{"compound": "Sc3Ir2Cu", "space_group": "P4/mmm", "method": "r2SCAN", "unit cell dimension a [Å]": 3.162, "lattice constant c [Å]": 10.04}
{"compound": "Mg5Si3", "space_group": "I4/mcm", "system": "Ag substituting for Mg (5-fold site), 1 in 40", "method": "PBEsol", "unit cell dimension a [Å]": 6.740, "lattice constant c [Å]": 13.41, "average nearest-neighbor distance at the 5-coordinate dopant site [Å]": 2.820, "volumetric strain based on volume per atom [%]": -0.472}
{"compound": "MgMnP", "space_group": "No. 129", "system": "Pb incorporated on the Mg sublattice, site fraction 1/8", "method": "r2SCAN", "unit cell dimension a [Å]": 3.921, "lattice constant c [Å]": 6.409, "average nearest-neighbor distance at the 9-coordinate dopant site [Å]": 2.966, "volumetric strain based on volume per atom [%]": 13.19}
{"compound": "Hf3Cu4Si4", "space_group": "Immm", "method": "r2SCAN", "unit cell dimension a [Å]": 3.892, "b-axis lattice constant [Å]": 6.330, "lattice constant c [Å]": 12.93, "density [g/cm³]": 9.403, "mean nearest-neighbour (NN) spacing [Å]": 2.456, "average nearest-neighbor distance around Hf (CN = 6) [Å]": 2.791}
{"compound": "MnFe4Pt2Ni3", "space_group": "P4mm", "method": "r2SCAN", "unit cell dimension a [Å]": 2.690, "lattice constant c [Å]": 17.39}
{"compound": "V8W5", "space_group": "No. 166", "method": "r2SCAN", "unit cell dimension a [Å]": 4.938, "lattice constant c [Å]": 26.63}
{"compound": "Y2PdAu3Al4", "space_group": "No. 115", "system": "Pt incorporated on the Pd sublattice, site fraction 1/4", "method": "r2SCAN", "unit cell dimension a [Å]": 4.285, "lattice constant c [Å]": 10.44, "average nearest-neighbor distance at the 4-coordinate dopant site [Å]": 2.499, "volumetric strain based on volume per atom [%]": 0.010}
{"compound": "ZrTa5C6", "space_group": "No. 10", "method": "r2SCAN", "unit cell dimension a [Å]": 4.507, "b-axis lattice constant [Å]": 4.507, "lattice constant c [Å]": 7.111}